Simulation summary

compound, space group, case, theory, result, observed
zincblende beryllium sulphide, F-43m, -, r2SCAN meta-GGA, density 2.36 g cm⁻³; ΔE vs. competing phases -99 meV per atom; crystal binding energy relative to isolated atoms 4.60 eV/atom, "density = 2.36 g/cm³ (ZnS type), cohesive energy = 200 kcal/mol (four-coordinate structure)"
GdGa18B5N24, P1, (10-4) facet, r2SCAN meta-GGA, surface energy per unit area 1.60 J/m², -
BiSbO3, P21212, (110) surface, r2SCAN meta-GGA, ionization potential 5.20 eV, -
PrOs2, P6_3/mmc, (10-12) facet, r2SCAN+rVV10, surface energy per unit area 2.10 J/m², -